Calculated properties

r²SCAN predicts that an yttrium–vacancy defect pair (Y_Zr–V_O) in hafnium zirconium oxide HfZrO₄ [#7] (chemically ordered alloy, most stable configuration at every charge state) (remark: not checked against measurements) has a transition level above valence band (+1/0) of 3.06 eV, a pressure coefficient of the transition level's height above the valence band (+1/0) of -6 meV/GPa and a pressure coefficient of the transition level's depth below the conduction band (+1/0) of 19 meV/GPa.
DD-r²SCAN predicts that iron substituting for zinc (Fe_Zn) in zinc-blende ZnSe [#216] (μ_tot(q = +1) = 5 μB, μ_tot(q = 0) = 4 μB) has a transition level above valence band (+1/0) of 0.58 eV and a transition level below conduction band (+1/0) of 2.23 eV. As measured, ZnSe (F-43m) has a defect level above the valence band of 1.25 eV (for Fe, single donor (0/+)) and a defect level above the valence band of 1.25 eV (for Fe, donor (0/+), substitutional on cation site).
DD-r²SCAN predicts that a molybdenum–hydrogen defect pair (Mo_In–Hᵢ) in cubic In₂O₃ (In site with O coordination number 6 and average bond distance 2.19 Å, supercell moment 1 μB for charge +3, 2 μB for charge +2) (remark: the pair isn't bound at some charges) has a transition level above valence band (+3/+2) of 2.29 eV and a transition level below conduction band (+3/+2) of 1.23 eV.
DD-RSH-CAM gives Hf on Zn's site in Zn4SeS3 [P-43m] (an ordered alloy) (remark: spin-orbit coupling matters here, and is left out; less sure for a partly filled d or f shell) a transition level above valence band (+2/+1) of 2.38 eV, a transition level below conduction band (+2/+1) of 1.32 eV, a transition level above valence band (+1/0) of 3.13 eV, a transition level below conduction band (+1/0) of 0.58 eV, a transition level above valence band (0/-1) of 3.50 eV and a transition level below conduction band (0/-1) of 0.21 eV.
r²SCAN with HSE06 band edges predicts that rhenium substituting for tantalum (Re_Ta) in anosovite-type Ta₃N₅ (occupying 8f with 6 N neighbours at an average 2.09 Å) (remark: spin-orbit coupling matters here, and is left out; less sure for a partly filled d or f shell; a charge may not be stable) has a transition level above valence band (0/-1) of 2.00 eV, a transition level below conduction band (0/-1) of 0.27 eV, a transition level above valence band (-1/-2) of 2.18 eV and a transition level below conduction band (-1/-2) of 0.09 eV.
r²SCAN with HSE06 band edges predicts that interstitial Pt in Dy2O3 [Ia-3] (remark: a lower state may be missing; spin-orbit coupling matters here, and is left out; less sure for a partly filled d or f shell; the host's gap may be too narrow) has a transition level above valence band (+2/0) of 2.38 eV, a transition level below conduction band (+2/0) of 3.07 eV, a transition level above valence band (0/-2) of 3.82 eV and a transition level below conduction band (0/-2) of 1.63 eV.
HSE gives Se on O's site in monoclinic ZrO2 [P21/c] (on the O site with 3 Zr neighbours at a mean 2.09 Å, net spin 0 μB at charge +8 and 1 μB at charge +7) (remark: it has rearranged away from the named sites; one charge is never the lowest (negative U); an unsure charge correction) a transition level above valence band (+8/+7) of 1.20 eV and a transition level below conduction band (+8/+7) of 4.09 eV.
dielectric-dependent range-separated hybrid r²SCAN gives tellurium-for-sulfur substitution paired with a neighbouring sulfur vacancy within the same sulfur sublayer of free-standing 1L 2H-MoS₂ (remark: such values missed their lab check) a transition level above valence band (0/-1) of 2.04 eV, a transition level below conduction band (0/-1) of 0.72 eV and a transition level relative to the vacuum level (0/-1) of -4.62 eV.
HSE gives palladium substituting for titanium (Pd_Ti) in rutile (TiO₂) (μ_tot(q = -1) = 1 μB, μ_tot(q = -2) = 2 μB) (remark: depends on the cell's size) a transition level above valence band (-1/-2) of 2.08 eV and a transition level below conduction band (-1/-2) of 1.34 eV.
HISS predicts that a germanium–hydrogen defect pair (Ge_Si–Hᵢ) in 4H-SiC (quasi-cubic Si site, spin moment 1 μB in charge state 0 and 0 μB in charge state -1) (remark: one charge is never the lowest (negative U); the pair isn't bound at some charges; this method missed its lab check) has a transition level above valence band (0/-1) of 1.49 eV and a transition level below conduction band (0/-1) of 2.19 eV.
r²SCAN predicts that nickel substituting for hafnium (Ni_Hf) in HfSiO₄ [#141] (μ_tot(q = 0) = 2 μB, μ_tot(q = -1) = 3 μB) (remark: one charge would lose its carrier to a band; this method missed its lab check) has a transition level above valence band (0/-1) of -0.44 eV and a transition level below conduction band (0/-1) of 6.43 eV.
HSE gives Nb on Al's site in luzonite Ga3AlAs4 [P-43m] (an ordered alloy) (remark: less sure for a partly filled d or f shell) a transition level above valence band (+1/0) of 0.38 eV and a transition level below conduction band (+1/0) of 1.29 eV.
r²SCAN predicts that B on Al's site next to Zr on Al's site in wurtzite AlN [P63mc] (in its lowest form at each charge) (remark: its two charges lie on unlike sites or axes; not checked against measurements) has a transition level above valence band (0/-1) of 4.35 eV, a pressure coefficient of the transition level's height above the valence band (0/-1) of 35 meV/GPa and a pressure coefficient of the transition level's depth below the conduction band (0/-1) of 7 meV/GPa.
HSE predicts that rhodium substituting for silicon (Rh_Si) in Si₂CN₄ [#41] (remark: less sure for a partly filled d or f shell; the host's gap may be too narrow) has a transition level above valence band (+1/0) of 0.85 eV, a transition level below conduction band (+1/0) of 4.93 eV, a transition level above valence band (0/-1) of 2.03 eV, a transition level below conduction band (0/-1) of 3.75 eV, a transition level above valence band (-1/-2) of 3.69 eV and a transition level below conduction band (-1/-2) of 2.09 eV.
HSE06 + a hydrogenic model with r²SCAN's band mass gives the silver interstitial (Agᵢ) in wurtzite InN [#186] (remark: an unsure finite-size correction; a lower state may be missing; less sure for a partly filled d or f shell; this method missed its lab check) a transition level above valence band (+1/0) of 0.68 eV and a transition level below conduction band (+1/0) of 0.00 eV.
r²SCAN+rVV10 predicts that vanadium on Mo's site in free-standing monolayer MoSi2N4 (remark: such values missed their lab check) has a transition level above valence band (0/-1) of 0.52 eV, a transition level below conduction band (0/-1) of 1.38 eV and a transition level relative to the vacuum level (0/-1) of -4.95 eV.
r²SCAN with HSE06 band edges gives the tungsten interstitial (Wᵢ) in Al₇BN₈ [#8] (ordered alloy) (remark: a lower state may be missing; spin-orbit coupling matters here, and is left out; less sure for a partly filled d or f shell; the host's gap may be too narrow) a transition level above valence band (+2/+1) of 1.79 eV, a transition level below conduction band (+2/+1) of 3.29 eV, a transition level above valence band (+1/0) of 2.39 eV, a transition level below conduction band (+1/0) of 2.69 eV, a transition level above valence band (0/-1) of 4.50 eV and a transition level below conduction band (0/-1) of 0.58 eV.
HSE gives ruthenium substituting for magnesium (Ru_Mg) in magnesium zinc oxide MgZnO₂ [#26] (ordered alloy) (remark: less sure for a partly filled d or f shell; a charge may not be stable; the host's gap may be too narrow) a transition level above valence band (+3/+2) of 0.30 eV and a transition level below conduction band (+3/+2) of 3.57 eV.
HSE gives Si on Sr's site in Aurivillius-phase SrBi2Ta2O9 [Cmc21] (remark: the host's gap is unsure) a transition level above valence band (+2/0) of 3.51 eV and a transition level below conduction band (+2/0) of 0.25 eV.
r²SCAN predicts that C on O's site next to Ge on Si's site in alpha-quartz SiO2 [P3221] (in its lowest form at each charge) (remark: not checked against measurements) has a transition level above valence band (0/-1) of 3.81 eV, a pressure coefficient of the transition level's height above the valence band (0/-1) of -5 meV/GPa and a pressure coefficient of the transition level's depth below the conduction band (0/-1) of 98 meV/GPa.
r²SCAN gives a sulfur–vacancy defect pair (S_O–V_O) in wurtzite ZnO [#186] (net magnetization 0 μB (q = +2), 1 μB (q = +1), metastable geometry for q = +1) (remark: one charge is never the lowest (negative U); this method missed its lab check) a transition level above valence band (+2/+1) of 1.00 eV and a transition level below conduction band (+2/+1) of 0.26 eV.
G₀W₀@r²SCAN + r²SCAN relaxation energies gives platinum substituting for indium (Pt_In) in indium aluminum phosphide InAlP₂ [#115] (remark: spin-orbit coupling matters here, and is left out; less sure for a partly filled d or f shell; a charge may not be stable; not converged with the cell's size; not checked against measurements) a transition level above valence band (+2/+1) of 0.08 eV.
HSE gives a scandium–vacancy defect pair (Sc_Mg–V_O) in periclase (MgO) (global-minimum configuration found for each charge state) (remark: not checked against measurements) a transition level above valence band (+1/0) of 5.71 eV, a pressure coefficient of the transition level's height above the valence band (+1/0) of 9 meV/GPa and a pressure coefficient of the transition level's depth below the conduction band (+1/0) of 55 meV/GPa.
G₀W₀@r²SCAN + r²SCAN relaxation energies predicts that niobium substituting for yttrium (Nb_Y) in YAG (Al₅Y₃O₁₂) [#230] (remark: less sure for a partly filled d or f shell; the host's gap may be too narrow; not converged with the cell's size; not checked against measurements) has a transition level above valence band (+2/+1) of 3.11 eV.